r2SCAN+rVV10 on rev-vdW-DF2 geometries gives an ordered monolayer of the sulfonic acid C18H38O3S (R-SO3H → RSO3* + ½ H2, R = octadecyl) on bare Ir(111) substrate (coverage 3.93 molecules nm⁻², 1 per surface cell) (remark: not checked against measurements) a bare-surface work function Φ0 of 5.64 eV.

rev-vdW-DF2 gives an ordered monolayer of the phosphonic acid C12H27O3P (R-PO(OH)2 → RPO3H* + ½ H2, R = dodecyl) on clean Ta-terminated θ-TaN(0001) (coverage 3.36 molecules nm⁻², 1 per surface cell) (remark: not checked against measurements) a bare-surface work function Φ0 of 5.26 eV.

optB88-vdW on rev-vdW-DF2 geometries gives an ordered monolayer of the sulfonic acid C6H6O3S (R-SO3H → RSO3* + ½ H2, R = phenyl) on bare Al(111) substrate (coverage 4.15 molecules nm⁻², 2 per surface cell) (remark: not checked against measurements; noisy by about 0.05 eV) a bare-surface work function Φ0 of 4.21 eV.

optB88-vdW on rev-vdW-DF2 geometries gives an ordered monolayer of the thiol C8H18S (R-SH → RS* + ½ H2, R = octyl) on clean NiAl(110) (coverage 4.33 molecules nm⁻², 1 per surface cell) (remark: not checked against measurements; noisy by about 0.05 eV) a bare-surface work function Φ0 of 4.91 eV.